Computed values

| formula | space group | system | functional | remark | result |
|---|---|---|---|---|---|
| adlayer of Me-amd on Al-terminated θ-CuAl2(001) | - | 1.46 nm² cell, Me-amd: N,N'-dimethylacetamidinate | optB88-vdW//rev-vdW-DF2 | not checked against measurements; the surface itself rearranges | integral formation energy per adsorbate at 4.1 nm⁻² coverage, vs. CH₄(g), NH₃(g) and H₂(g) 2.94 eV |
| *CH₃OH → *CH₃O + *H on Mo(110) predosed with fluorine to 10.7 atoms nm⁻² | - | simulation cell of 1.12 nm² in the surface plane | harmonic transition-state theory on r2SCAN+rVV10//rev-vdW-DF2 | the same calculation in rev-vdW-DF2 missed its lab check on clean surfaces' barriers; the layer has a lower arrangement that the search missed; the barrier may be too high, as the path starts above the reactants' lowest state; counts from the reactant's rearranged layer; the top may be too high, as its layer is in a higher form than the reactant's | base-10 logarithm of the per-site reverse rate constant in s⁻¹ at 300 °C and unit coverages -1.4 |
| methylated amorphous SiO2 (a model of SiOCH), with 2.8 Si-CH3 and 1.4 OH per nm² | - | reaction O-H* + Ru(tmm)(CO)3 → O-Ru(CO)3(tmm·H)* (Ru(tmm)(CO)3 = tricarbonyl(trimethylenemethane)ruthenium) at a full inhibitor layer of pivalic acid (bound by tBuCOOH + OH* → C5H9O2* + H2O; 0.7 per nm²), 1.45 nm² cell, gas at 10 Pa | transition-state theory on r2SCAN+rVV10 | not checked against measurements; one patch of a glass that a learned potential made; the product can fall back, so it assumes a further step that takes 1 s; the slab may have a lower form; with estimated vibrations | lg(r_net / s⁻¹) per site, competing pathways excluded, T = 150 °C -13.6; lg(r_net / s⁻¹) per site, competing pathways excluded, T = 250 °C -13.7; lg(r_net / s⁻¹) per site, competing pathways excluded, T = 350 °C -13.7 |
| Pt(CH2)(CH3)2Cp adsorbed on Si-terminated PtSi(011) (axes b < a < c) | - | - | rev-vdW-DF2 | - | minimum adsorbate–surface Pt–Si distance 2.48 Å; minimum adsorbate–surface C–Si distance 1.90 Å; maximum Pt-C bond length within the adsorbate 2.46 Å; longest intra-adsorbate C-C bond length 1.51 Å |
| the reaction CH2OH* → HCHO* + H* on Ru/Si-terminated CsCl-type RuSi(110) | - | - | harmonic transition-state theory on optB88-vdW//rev-vdW-DF2 | the same calculation in rev-vdW-DF2 missed its lab check on barriers | log10 of the forward rate constant in s⁻¹ at 200 °C 7.6; log10 of the forward rate constant in s⁻¹ at 300 °C 8.4; log10 of the forward rate constant in s⁻¹ at 400 °C 9.1; base-10 logarithm of the per-site reverse rate constant in s⁻¹ at 300 °C and unit coverages 4.7 |
| decomposition of surface-bound CH₃OH to surface-bound CH₂OH and H on Rh(111) with 6.0 coadsorbed CO per nm² | - | simulation cell of 1.01 nm² in the surface plane | RPBE//rev-vdW-DF2 | - | activation energy (Ea) relative to the adsorbed reactant state 0.90 eV; Ea,rev (from separately adsorbed products) 0.65 eV; ETS(covered) − ETS(clean), both relative to the gas phase -0.21 eV |
| gas-phase ion-pair formation e⁻ + GaF3(NHMe2) → GaF2(NHMe2)⁺ + F⁻ + e⁻ | - | - | PBE0-D3(BJ)//ωB97X-D3(BJ) | not checked against measurements | thermochemical threshold at 0 K 9.11 eV |
| single iodine solute atom on a substitutional site 4.6 Å below the (110) surface of tantalum | - | - | r2SCAN+rVV10 on rescaled rev-vdW-DF2 geometries | the same calculation in rev-vdW-DF2 missed its lab check on pure metals | formation energy of substitutional I on the Ta site relative to HI(g) − 1/2 H₂(g) and Ta(s) 1.80 eV |
| gas-phase reaction TiI(OMe)3 → Ti(OMe)3 + I | - | - | CCSD(T)//PBE0-D3(BJ) | - | bond dissociation enthalpy at 298 K 281.2 kJ mol⁻¹ |
| lone iron atom on a free-standing one-layer 1H-NbS₂ membrane with one missing S atom in the top face | - | - | r2SCAN+rVV10 on rev-vdW-DF2 geometries | this method missed its lab check; noisy, as this method makes the sheet falsely magnetic | E_bind at the most favourable binding site, free-atom reference, positive when bound 4.21 eV; saddle-point energy for passing through, measured from the free-atom limit -1.90 eV; energy of the most strongly bound site measured from the adatom state on the pristine sheet 0.11 eV; energy change from an adatom on the pristine sheet to the transition state for crossing the sheet 2.42 eV |
| dipolar dissociation (DD) channel e⁻ + ZrH₂F → H⁻ + [ZrHF]⁺ + e⁻ (gas phase) | - | - | r2SCAN-D4//ωB97X-D3(BJ) | not checked against measurements | thermochemical threshold at 0 K 9.50 eV |
| cubic yttrium sesquioxide | Ia3̄, cubic | Y-site Ge (Ge_Y), lowest formation energy configuration for each q | hybrid DFT (HSE06) | not checked against measurements | lowest principal elastic dipole moment at charge +1 and EF = Ev (positive sign: defect expands the lattice) -10.9 eV; second-largest principal value of the elastic dipole tensor Pij at q = +1 with the Fermi level at the valence band edge (positive sign for expansion) -10.8 eV; P1 in the +1 charge state for EF = Ev (elastic dipole principal values ordered P1 ≥ P2 ≥ P3, positive for dilatation of the crystal) -5.7 eV |